Calculated properties

ordered PbZr0.2Ti0.8O3 (space group Cmm2, orthorhombic) by HSE -> volume per atom 13.7 Å^3/atom
CON6 (space group Pnma, orthorhombic) by r2SCAN+rVV10 -> net magnetic moment μ 0.00 μB/atom
(01-18) Dy4Se3 surface (space group R-3m, rhombohedral) by r2SCAN+rVV10 -> E_surf 0.80 J/m²
(001) Ca3PtN surface (space group Pnma, orthorhombic) by r²SCAN -> E_surf 0.84 J/m²
NiSiO3 (space group C2/c, monoclinic) by r2SCAN+U -> G-modulus 61 GPa, Young's modulus E 157 GPa
TlNbTeO6 (space group Ima2) by r²SCAN -> net magnetic moment μ 0.00 μB/atom
BaMn4O8 (space group I4/m) by r²SCAN -> largest atom-resolved magnetic moment 2.93 Bohr magnetons, Js 0.00 T, magnitude of the spin polarization at the Fermi level 0.00 %, E(lowest non-FM order) − E(FM) -6 meV per magnetic atom
Ca2MnF6 (space group I4/mmm) by r2SCAN+U+rVV10 -> D_calc 3.64 g/cm³, signed distance to the hull of all other phases (positive above) 16 meV per atom
ordered AgGaSe0.5S1.5 (space group C2, monoclinic), zinc substitutional on gallium by the study of a defect (r2SCAN, against HSE06's band edges) -> defect formation energy E_f (EF at midgap, most favorable chemical potentials) 0.29 eV, formation energy of the defect on its preferred site (Fermi level at midgap, most favourable chemical potentials) 0.29 eV
spinel Ni2GeO4 by r2SCAN+U+rVV10 -> G-modulus 92 GPa, Young's modulus E 240 GPa
Tm2TiO5 (space group Pnma, orthorhombic) by G₀W₀@r2SCAN (remark: 4f levels left out) -> calculated difference between the direct and fundamental G0W0 band gaps without excitonic effects 0.13 eV
Ti5Ta2Nb5 (space group C2/m, monoclinic) by r²SCAN -> volume per atom 17.7 Å^3/atom
Ca7CuV8O16 (space group C2) by HSE -> largest atom-resolved magnetic moment 2.19 Bohr magnetons, Js 0.16 T, E(lowest non-FM order) − E(FM) -117 meV per magnetic atom
LaNbSi (space group P4/nmm, tetragonal) by GGA-PBEsol -> net magnetic moment μ 0.00 μB/atom
wurtzite-kesterite Cu2ZnSiSe4 by r2SCAN+rVV10 -> B0 74 GPa
CsBiMgSe3 (space group Cmcm, orthorhombic) by r2SCAN+rVV10 -> volume per atom 32.0 Å^3/atom